r2SCAN molecular dynamics gives one impact of a neutral 25 eV O atom on pristine W(110) (incident along the normal, on a line that passes 0.87 Å from W at the top and 0.84 Å from W 2.1 Å below the top, slab at 0 K) (remark: not checked against measurements; one trajectory, not a mean) a residual broken-bond count in the slab of 0.00. r2SCAN+rVV10//rev-vdW-DF2 predicts that the reaction RuCp2* → Ru(Cp)* + (Cp)* on Ru(10-15) precovered with 1.8 (Cp) per nm² (1.69 nm² cell) (remark: the same calculation in rev-vdW-DF2 missed its lab check on clean surfaces' barriers; an adsorbate's ring lies on the surface, and has nearly left its metal) has an activation barrier relative to the adsorbed reactant of 0.17 eV. HSE06 on r2SCAN geometries gives a Zn atom (bonded to 4 O at 1.94 to 2.05 Å) in amorphous Ga-Zn oxide (Ga:Zn = 1:2) (defect-free, quenched sample 5) (remark: such values missed their lab check; a learned potential made the glass) a C_Q(⁶⁷Zn) of 29.3 MHz. harmonic transition-state theory on r2SCAN+rVV10//rev-vdW-DF2 predicts that the reaction HBr* → Br* + H* on Si-terminated tetragonal WSi2(112) precovered with 6.4 Br per nm² (1.24 nm² cell) (remark: the same calculation in rev-vdW-DF2 missed its lab check on clean surfaces' barriers; the layer has a lower arrangement that the search missed; the surface itself rearranges) has a base-10 logarithm of the reaction probability per incident gas molecule at 300 °C, if not blocked by the layer of -4.0. r2SCAN with half a core hole predicts that an O atom (neighbours Ga at 1.92 Å (which has 5 O), Zn at 1.96 Å (4 O), Zn at 2.08 Å (4 O), In at 2.11 Å (6 O)) in amorphous In-Ga-Zn oxide (In:Ga:Zn = 1:2:1) (defect-free, quenched sample 8, rearranged to a lower form, 1 eV broadening, energy scale calibrated to ZnO's measured peak) (remark: such values missed their lab check; a learned potential made the glass) has an onset energy of the oxygen K-edge NEXAFS spectrum at the 0.25 Mb level of 532.36 eV, a normalized first moment of the O K-edge XAS spectrum over 528–548 eV of 539.28 eV, an O K-edge XANES peak energy (peak 1 of 3) of 534.6 eV, an O K-edge photoabsorption peak location (no. 2 of 3) of 541.5 eV and an O K-edge photoabsorption peak location (no. 3 of 3) of 546.3 eV. rev-vdW-DF2 predicts that the band of the N-H stretch of weakly hydrogen-bonded NH bonded to three Ga (one mode per cell) at the reacting site before the step N-H* + SiMe3(NMe2) → N-SiMe3* + HNMe2 on NH₂/H-terminated GaN(101̄0) (one NH₂ on each surface Ga, one H on each surface N) (1.0 nm² cell) has an average interatomic distance in the bonds that stretch of 1.037 Å. ωB97M-V/SMD//B3LYP-D4 predicts that aqueous Si-O scission with H₃PO₄ as the etching species (SiF₃-OSi(OH)₃ cluster for SiO₂) (4 further explicit waters, etchant at 1 mol/L, associative path) (remark: this method missed its lab check; the vibrations don't confirm a saddle) has a Gibbs free energy of the fifth transition state (Si–O bond cleavage) relative to the separated reactants at 25 °C of 40.8 kJ/mol. HSE06 predicts that the Fe interstitial in monoclinic HfO₂ in P2₁/c (net spin 3 μB at charge +1 and 2 μB at charge 0) (remark: a lower electronic state was found; one vibration describes it poorly; the host also self-traps holes; such values missed their lab check) has an emission FWHM at 0 K for hole capture in charge state 0 of 0.39 eV. r2SCAN predicts that an O atom (bonded to 4 In; 3.64 Å from the defect) at an O vacancy with one H 3.4 Å away (charge -1; as H on metal; the missing O was bonded to 3 In and 1 Zn; the metals nearest to the vacant site are In at 1.7 Å, In at 2.0 Å, In at 2.4 Å, In at 2.5 Å and Zn at 3.7 Å) in a-InZnO (In:Zn = 5:1) (remark: not checked against measurements; a learned potential made the glass; the structure isn't a minimum in HSE06; it may ionize in a larger cell; metals trap two of the electrons, and in HSE06 such forms are almost never as stable as charge +1; without the cell's charged background, about 0.2 eV higher per unit of positive charge; with the core hole its sign may differ) has an initial-state ΔBE(O 1s) vs. the O mean in the defect-free film of 0.40 eV and an O 1s binding energy shift in the initial-state approximation, relative to the same atom without the defect of 0.11 eV. optB88-vdW//rev-vdW-DF2 gives the reaction cyclo[CH(SiI2)CHCHCHCH]* → cyclo[CH(SiI)CHCHCHCH]* + I* on Si-terminated hexagonal MoSi2(10-11) (remark: the same calculation in rev-vdW-DF2 missed its lab check; the surface itself rearranges; the saddle has no imaginary mode on a rigid slab; the barrier may be too low, as DFT didn't follow the whole path) an activation barrier relative to the adsorbed reactant of 0.13 eV. RPBE gives an adsorbed Zn_2 cluster on the clean (001) surface of C54-type TiSi₂ (lowest form found, including any reaction with the surface) (remark: the same calculation in r2SCAN+rVV10 missed its lab check; it reacts with the surface, and a lower structure may well be missing; the thin slab distorts; the surface is metastable, as it has a lower form) an energy per atom above the bulk-metal reference of 0.33 eV and a cluster binding energy per atom with respect to atoms in vacuum (> 0 if bound) of 0.41 eV. rev-vdW-DF2 with HSE06 band edges predicts that the Au interstitial in ordered Ga₀.₂₅Al₀.₇₅P in P4̄3m (an ordered alloy, with the pure elements as reservoirs) (remark: a lower state may be missing; not checked against measurements) has an energy of defect formation with the Fermi level at the gap centre of 2.46 eV and a thermodynamically stable charge state at E_F = E_VBM + E_g/2 of 1 e. one-shot HSE06 on r2SCAN+rVV10 orbitals and geometries gives a free-standing (010) film of 6 cation layers cut from non-polar orthorhombic (Pbcn) Hf0.5Zr0.5O2 (indexed on a 4.9 × 5.7 × 5.2 Å cell, Hf and Zr in alternate planes, bare) (remark: not checked against measurements; it may have no barrier to the lower form; only metastable) a surface formation energy (mean of both faces) of 1.33 J/m^2 and a relative energy with the bulk monoclinic (P21/c) phase set to zero of 438.3 meV per cation. r2SCAN gives a vacancy on the Si site with added H near the Si₂N₂O/Si(001) interface (3.5 Å into the Si from interface 1) (remark: one site in one model; a nearby site is lower; a lower state of another sort isn't counted; a broken-symmetry spin state; not checked against measurements) an E_b(H) at constant q = -1 (vs. free H atom, E_b > 0 means bound) of 3.24 eV and an E_bind (isolated H atom reference, E_F = E_CBM(Si), > 0 if bound) of 3.24 eV. HSE06 predicts that a Rh-on-Si substitution in 4H-SiC in P6₃mc (4H polytype, charge 0, spin 1/2, on the hexagonal site of Si, about Cs symmetry, nucleus: Rh with 4 C at 1.98 to 2.06 Å, part of the defect and with the most spin) (remark: transition-metal guests' couplings missed their lab check; the orbital term is left out, and may be large) has an isotropic hyperfine constant a_iso of rhodium-103 of 21.6 MHz and an anisotropic ¹⁰³Rh hyperfine constant b (A∥ = a + 2b) of -23.4 MHz. PBEsol on r2SCAN+rVV10 geometries gives a shorted capacitor of tetragonal (P4mm) PbTiO₃ (001) on SrO-ended SrRuO₃(001) and under Pd(001) (17 cation planes thick, ending in TiO2, cubic perovskite SrRuO3 and fcc Pd strained to fit the film, abrupt single-domain model) (remark: not checked against measurements; sensitive to spin; a band edge is near the Fermi level in r2SCAN+rVV10, so carriers may spill into the film; carriers spilled into the film in r2SCAN+rVV10, so barriers and fields reflect a pinned band edge, not the interface) a difference in average electron barrier height of the two interfaces (polarization up minus down) of 0.31 eV.